Calculated properties

With DFT-r2SCAN, we obtain for hcp Ru(10-11) with one adsorbed C atom per cell (cut with its top layer 0.34 Å above the next, 105 Å² surface cell) an avg. Ru-C bond length, deposit–substrate of 2.10 angstrom.

Calculations on (110) face of CsCl-type RuSi with an isolated C adatom in each surface cell (96 Å² surface cell) with DFT-r2SCAN yield an avg. Ru-C bond length, deposit–substrate of 2.20 angstrom and an avg. Si-C bond length, deposit–substrate of 1.81 angstrom.